DFT results

Compound	System	Method	Remark	¹⁷O quadrupolar coupling constant C_Q [MHz]	EFG asymmetry parameter η
amorphous In-Zn oxide (In:Zn = 1:3)	O atom (bonded to 1 In and 3 Zn; 2.75 Å from the defect) at an O vacancy holding two H (charge +2; as one H on metal and a hydroxyl; the missing O was bonded to 3 In and 1 Zn; nearest metals Zn at 1.7 Å, In at 2.0 Å, In at 2.6 Å, In at 3.0 Å and In at 3.6 Å)	r²SCAN	such values missed their lab check; a learned potential made the glass	3.47	0.23